With r²SCAN on HSE06 geometries, we obtain for a Ge_Al-Li_Al pair in AlN (charge 0, spin 1/2, about Cs symmetry, nucleus: Al with 4 N at 1.89 to 1.90 Å, 2.82 Å from the atom with the most spin) a ²⁷Al quadrupolar coupling constant of 1.80 MHz and a Voronoi spin population of the atom of -0.003 electrons.

With RPBE//rev-vdW-DF2, we obtain for Hf(NH)Br3(ad) → Hf(HBr)NBr2(ad) on HfN(100) (Hf/N-terminated) (remark: this method puts whole depositions too far uphill) a surface reaction energy ΔE, each adsorbate in its own cell of 3.05 eV.